1. diamond cubic Si (space group Fd-3m), Pt on Si's site next to Sn on Si's site, net spin 0 μB at charge +2 and 1 μB at charge +1: hybrid DFT (HSE06) (remark: from an extrapolated curve; such barriers missed their lab check, and real ones can be far lower) ΔE_b for electron capture, q = +2 (classical, from potential energy curves along the configuration coordinate) 1.73 eV
2. beta-Si₃N₄ (space group P6₃/m), Au interstitial, μ_tot(q = +1) = 0 μB, μ_tot(q = 0) = 1 μB: hybrid DFT (HSE06) (remark: such barriers missed their lab check, and real ones can be far lower) ΔE_b for electron capture, q = +1 (classical, from potential energy curves along the configuration coordinate) 0.58 eV, ΔE_b for e⁻ capture (Marcus), initial charge state +1 0.59 eV, classical barrier to hole trapping by the defect in charge state 0, from configuration-coordinate curves 2.04 eV, nonradiative hole capture barrier in the Marcus approximation, charge state 0 before capture 1.41 eV
3. monoclinic HfO₂, Cu dopant on a Hf site, total magnetic moment 1 μB for q = 0 and 2 μB for q = -1, metastable configuration at q = -1: HISS (remark: the same atoms are lower as another defect; the host also self-traps holes; such barriers missed their lab check, and real ones can be far lower) classical barrier to hole trapping by the defect in charge state -1, from configuration-coordinate curves 0.02 eV, nonradiative hole capture barrier in the Marcus approximation, charge state -1 before capture 0.01 eV
4. α-quartz SiO₂ (space group P3₂21), O–H defect pair (Oᵢ–Hᵢ), total magnetic moment 1 μB for q = 0 and 0 μB for q = -1, metastable configuration at q = -1: DFT (r2SCAN) (remark: from an extrapolated curve; such barriers missed their lab check, and real ones can be far lower) classical barrier to hole trapping by the defect in charge state -1, from configuration-coordinate curves 0.17 eV
5. baddeleyite (ZrO₂), Si dopant on a Zr site, total magnetic moment 1 μB for q = +1 and 0 μB for q = 0, metastable configuration at q = +1: HISS (remark: such barriers missed their lab check, and real ones can be far lower) ΔE_b for electron capture, q = +1 (classical, from potential energy curves along the configuration coordinate) 1.63 eV, ΔE_b for e⁻ capture (Marcus), initial charge state +1 1.99 eV
6. β-Ga2O3 (space group C2/m), As on O's site, on the O site with 3 Ga neighbours at a mean 1.91 Å, net spin 0 μB at charge +3 and 1 μB at charge +2, in a metastable form at charge +3: HISS (remark: it has rearranged away from the named sites; one charge is never the lowest (negative U); the carrier changes its orbital on the way; the host also self-traps holes; such barriers missed their lab check, and real ones can be far lower) classical barrier to hole trapping by the defect in charge state +2, from configuration-coordinate curves 0.46 eV, nonradiative hole capture barrier in the Marcus approximation, charge state +2 before capture 0.13 eV
7. InGaZnO4 (space group P2/m), Al on Ga's site next to a vacancy of O, with its cations ordered, on the O site with 2 Ga + 2 Zn neighbours at a mean 1.99 Å, net spin 1 μB at charge +1 and 0 μB at charge 0, in a metastable form at charge +1: DFT (r2SCAN) (remark: one charge is never the lowest (negative U); the pair isn't bound at some charges; such barriers missed their lab check, and real ones can be far lower) ΔE_b for electron capture, q = +1 (classical, from potential energy curves along the configuration coordinate) 0.05 eV, ΔE_b for e⁻ capture (Marcus), initial charge state +1 0.05 eV, nonradiative hole capture barrier in the Marcus approximation, charge state 0 before capture 0.01 eV
8. 4H-SiC (space group P6₃mc), F dopant on a C site, C_h site, net magnetic moment 1 μB at q = 0 and 0 μB at q = -1, not the lowest-energy form but a metastable one at q = 0: HISS (remark: such barriers missed their lab check, and real ones can be far lower) ΔE_b for electron capture, q = 0 (classical, from potential energy curves along the configuration coordinate) 0.01 eV, ΔE_b for e⁻ capture (Marcus), initial charge state 0 0.02 eV
9. GaN, Si dopant on a N site, total magnetic moment 1 μB for q = +2 and 2 μB for q = +1, metastable configuration at q = +1: DD-r²SCAN (remark: it has rearranged away from the named sites; one charge is never the lowest (negative U); the same atoms are lower as another defect; from an extrapolated curve; such barriers missed their lab check, and real ones can be far lower) ΔE_b for electron capture, q = +2 (classical, from potential energy curves along the configuration coordinate) 0.02 eV
10. α-Al₂O₃, interstitial O, μ_tot(q = +1) = 1 μB, μ_tot(q = 0) = 0 μB: DFT (r2SCAN) (remark: from an extrapolated curve; such barriers missed their lab check, and real ones can be far lower) classical barrier to hole trapping by the defect in charge state 0, from configuration-coordinate curves 0.17 eV, nonradiative hole capture barrier in the Marcus approximation, charge state 0 before capture 0.14 eV